Simulation summary

Q: What does transition-state theory on optB88-vdW//r2SCAN+rVV10 give for Mo(CO)6 adsorbed on a full inhibitor layer of methanesulfonic acid (bound by MeSO3H + OH* → CH3SO3* + H2O; 3.4 per nm²) on a-SiO₂ with a surface OH coverage of 4.1 per nm² (1.45 nm² supercell, gas pressure 10 Pa) (remark: not checked against measurements; one patch of a glass that a learned potential made; the slab has a lower form; with estimated vibrations)?
A: The log10 of the equilibrium fractional coverage by the intact molecule at 250 °C, ignoring reactions is -5.8.

Task: estimate the transition-state theory on optB88-vdW//r2SCAN+rVV10 result for AlCl3 adsorbed on a full inhibitor layer of butanethiol (bound by BuSH → C4H9* + S* + ½ H2; 2.7 per nm²), less one molecule per cell, on clean (110) surface of tungsten (1.48 nm² supercell, gas pressure 10 Pa) (remark: not checked against measurements; with estimated vibrations).
Answer: log10 of the equilibrium fractional coverage by the intact molecule at 250 °C, ignoring reactions 0.0

Task: estimate the transition-state theory on optB88-vdW//r2SCAN+rVV10 result for HfCl4 adsorbed on a full inhibitor layer of (dimethylamino)trimethylsilane (bound by SiMe3(NMe2) + H* → SiC3H9* + C2H7N; 2.0 per nm²) on β-Si₃N₄(0001) with mixed OH/NH termination (6.0 and 6.0 groups per nm², respectively) (1.50 nm² supercell, gas pressure 10 Pa) (remark: not checked against measurements; the slab has a lower form; with estimated vibrations).
Answer: log10 of the equilibrium fractional coverage by the intact molecule at 250 °C, ignoring reactions -9.2

Task: estimate the transition-state theory on optB88-vdW//r2SCAN+rVV10 result for bis(ethylcyclopentadienyl)ruthenium adsorbed on a full inhibitor layer of butanal (bound by butanal → C4H7O* + ½ H2; 3.8 per nm²), less one molecule per cell, on clean (0001) surface of ruthenium (1.57 nm² supercell, gas pressure 10 Pa) (remark: not checked against measurements; the inhibitors move aside, over an unknown barrier; with estimated vibrations).
Answer: log10 of the equilibrium fractional coverage by the intact molecule at 250 °C, ignoring reactions -3.7